DFT results

| Formula | Symmetry | Functional | Magnetic moment [μB per atom] |
|---|---|---|---|
| CsTaTe3 | Ima2 | r2SCAN | 0.00 |
| LaO(NO3) | Pmmn | r²SCAN+D4 | 0.00 |
| AcSCl | P4/nmm | r2SCAN | 0.00 |
| CoGeO3 | R-3 | r2SCAN | 0.00 |
| SiH4 | P21/c | r²SCAN+D4 | 0.00 |
| Ge5Sb2Te5 | P3m1 | r²SCAN+D4 | 0.00 |
| LiUOsO6 | R3 | r²SCAN+U | 0.00 |
| Na2(OH)I | C2/m | PBE | 0.00 |
| Li2CdSnS4 | I-4 | HSEsol | 0.00 |
| KAg3S2 | P-3m1 | r²SCAN+rVV10 | 0.00 |
| Te7SCl2 | P1 | r²SCAN+D4 | 0.00 |
| ZnMoCl4 | C2/c | r²SCAN+U+rVV10 | 0.00 |